DFT results

C-type Y₂O₃, (Al_Y + Ca_Y) complex, charge 0, spin 1/2, on the Y site with 6 O at a mean 2.28 Å and the Y site with 6 O at a mean 2.28 Å, about C1 symmetry, nucleus: Ca with 6 O at 2.33 to 2.55 Å, part of the defect, 2.37 Å from the atom with the most spin
functional: HSE06 hybrid DFT
remark: a lower, rearranged state exists; the isotropic part lacks core polarization
smallest-magnitude principal value of the ⁴³Ca hyperfine tensor: 2.27 MHz
⁴³Ca principal hyperfine constant A2 (middle in magnitude): 2.70 MHz
principal ⁴³Ca hyperfine coupling largest in magnitude: 2.79 MHz